* PdPt3Fe4 in Pmmm: DFT-LDA magnetic moment 1.6 μ_B/atom